DFT results

rev-vdW-DF2//PBE0-D3(BJ) predicts that the gas-phase reaction CoCp(CO)2 → Co(CO)2 + Cp (remark: not checked against measurements) has a reaction enthalpy at 298 K of 378.2 kJ mol⁻¹.

r²SCAN+rVV10 predicts that Co(CO)₃(NO) on the 0.25 ML hcp-O (2×2) precovered Ru(0001) surface (coverage 0.99 × 10¹⁴ cm⁻², molecular state) has a closest bonding distance of adsorbate Co to surface Ru of 2.60 Å, a closest bonding distance of adsorbate O to surface Ru of 2.18 Å, a closest bonding distance of adsorbate C to surface Ru of 2.16 Å, a largest-magnitude change in C-O bond length on adsorption (signed) of 0.093 Å, a largest-magnitude change in Co-C bond length on adsorption (signed) of 0.085 Å and a largest-magnitude change in Co-N bond length on adsorption (signed) of -0.011 Å.